Calculated properties

Compound	Symmetry	System	Functional	Result
aluminum orthoborate	P-3m1	-	r2SCAN meta-GGA	magnetization M 0.0 Bohr magnetons per atom
ZrNb3Fe8	P-4m2	double counting: fixed, bands: r2scan, kelvin: 600	r²SCAN+DMFT at 600 K with a fixed double counting, paramagnetic	Eg (DMFT, paramagnetic) 0.0 eV